TaNbVIr3Ge3 [Imm2] / r²SCAN / mass density 11.91 g/cm^3 / energy relative to competing phases 10 meV/atom / cohesive energy 6.44 eV/atom
24R-silicon carbide / r²SCAN / mass density 3.22 g/cm^3 / energy relative to competing phases -300 meV/atom / cohesive energy 6.44 eV/atom; vs experiment: SiC (4H, P63mc): density 3.2 g/cm³; SiC (phase not stated): cohesive energy 6.15 eV per atom
Cu2Ag6Zn3Si2 [P4/mmm] / r²SCAN / mass density 8.57 g/cm^3 / energy relative to competing phases 88 meV/atom / cohesive energy 2.94 eV/atom / density of states at the Fermi level 0.25 per eV per atom
Ti4B2C2O [P-6m2] / r²SCAN / mass density 4.87 g/cm^3 / energy relative to competing phases 26 meV/atom / cohesive energy 6.91 eV/atom / density of states at the Fermi level 0.18 per eV per atom
COF2 [Cmcm] / rev-vdW-DF2 / mass density 1.83 g/cm^3 / energy relative to competing phases 132 meV/atom; vs experiment: COF2 (phase not stated): density 1.388 g/cm³ (83 K, solid at -190 C)
GaGeSe [P6_3mc] / r2SCAN+D4 / mass density 5.07 g/cm^3 / energy relative to competing phases 8 meV/atom
hafnia [Pbca] / r²SCAN / mass density 10.09 g/cm^3 / energy relative to competing phases 10 meV/atom / cohesive energy 7.81 eV/atom; vs experiment: HfO2 (phase not stated): density 10.1 g/cm³, cohesive energy 7.815 eV per atom (heats of formation)
Sc2BeC2 [I4/mmm] / r²SCAN / mass density 3.22 g/cm^3 / energy relative to competing phases 71 meV/atom / cohesive energy 5.92 eV/atom / density of states at the Fermi level 0.30 per eV per atom
Sc2Au3Sb3 [Imm2] / r²SCAN / mass density 8.75 g/cm^3 / energy relative to competing phases -46 meV/atom / cohesive energy 3.92 eV/atom
NaCa2C6S2 [R3m] / GGA-PBEsol / mass density 2.37 g/cm^3 / energy relative to competing phases 36 meV/atom / density of states at the Fermi level 0.15 per eV per atom
MgGe3Te4 [R3m] / r2SCAN+rVV10 / mass density 5.85 g/cm^3 / energy relative to competing phases 33 meV/atom / cohesive energy 3.28 eV/atom
CdGa24P24S [R3m], nonmagnetic calculation / r2SCANh / mass density 4.17 g/cm^3
LiCuO2 [R-3m] / r2SCAN+U+rVV10 / mass density 5.03 g/cm^3 / energy relative to competing phases -36 meV/atom
LiCo2Ga3 [P-3m1] / r²SCAN / mass density 7.71 g/cm^3 / energy relative to competing phases 58 meV/atom / cohesive energy 3.45 eV/atom / density of states at the Fermi level 0.49 per eV per atom
VRuSi [P6_3/mmc] / r²SCAN / mass density 7.68 g/cm^3 / energy relative to competing phases 116 meV/atom / cohesive energy 5.74 eV/atom / density of states at the Fermi level 0.67 per eV per atom
Mg3Si(BO3)2(CO3)2 [R-3] / r2SCAN+rVV10 / mass density 3.26 g/cm^3 / energy relative to competing phases 25 meV/atom / cohesive energy 6.17 eV/atom
VIrGe [F-43m] / r²SCAN / mass density 10.72 g/cm^3 / energy relative to competing phases -114 meV/atom
zinc antimonate [P4_2/mnm] / r²SCAN / mass density 6.60 g/cm^3 / energy relative to competing phases -117 meV/atom / cohesive energy 4.23 eV/atom; vs experiment: density 6.64 g/cm³ (ordonezite)
Pb2Se5 [P2_12_12] / r2SCAN+rVV10 / mass density 6.70 g/cm^3 / energy relative to competing phases 36 meV/atom / cohesive energy 3.16 eV/atom
W2TeS3 [R3m] / r2SCAN+rVV10 / mass density 8.13 g/cm^3 / energy relative to competing phases 26 meV/atom / cohesive energy 5.44 eV/atom
CuZn2GaS4 [I-4] / r2SCAN+rVV10 / mass density 4.32 g/cm^3 / energy relative to competing phases 5 meV/atom / cohesive energy 3.69 eV/atom
LaBi2Te4I [R3m] / optB86b-vdW / mass density 6.64 g/cm^3 / energy relative to competing phases 100 meV/atom
ThOBr2 [R3m] / vdW-DF-cx / mass density 6.75 g/cm^3 / energy relative to competing phases -30 meV/atom
CsHo2Te3 [R3m] / GGA-PBEsol / mass density 6.95 g/cm^3 / density of states at the Fermi level 0.27 per eV per atom
Cu2Pt4SiB2S10 [P2221] / r²SCAN / mass density 6.58 g/cm^3 / energy relative to competing phases 32 meV/atom / cohesive energy 4.57 eV/atom
BaTiO(BO3)F [P6_3] / r²SCAN / mass density 4.52 g/cm^3 / energy relative to competing phases 60 meV/atom / cohesive energy 6.40 eV/atom
Pd19Pt2Au6O30 [Immm] / r²SCAN / mass density 9.21 g/cm^3 / energy relative to competing phases 34 meV/atom / cohesive energy 3.87 eV/atom / density of states at the Fermi level 0.15 per eV per atom
Po2Te3 [C2/m] / r2SCAN+rVV10 / mass density 7.82 g/cm^3 / energy relative to competing phases 43 meV/atom / cohesive energy 2.46 eV/atom / density of states at the Fermi level 0.38 per eV per atom
Cs5Ta2Nb3O10F10 [I4/m] / r²SCAN / mass density 5.19 g/cm^3 / energy relative to competing phases 10 meV/atom / cohesive energy 5.70 eV/atom
Co2AlRh3S8 [R3m] / r2SCAN+rVV10 / mass density 5.08 g/cm^3 / energy relative to competing phases 50 meV/atom / cohesive energy 4.68 eV/atom
Sb4As2Te3 [P-3m1] / r2SCAN+D4 / mass density 6.36 g/cm^3 / energy relative to competing phases 36 meV/atom / density of states at the Fermi level 0.06 per eV per atom
Ba3Al6Si2O16 [C2] / GGA-PBEsol / mass density 3.66 g/cm^3 / energy relative to competing phases 47 meV/atom